We ran DFT (PBE) on silver chloride (P63/mmc, hexagonal) and found that its formation energy is -0.47 eV per atom. Measurements on AgCl (Fm-3m) find a formation enthalpy of -127 kJ/mol (298.15 K). When TlYS2 (R-3m, rhombohedral) is calculated with r2SCAN+rVV10, the formation energy is -1.74 eV per atom.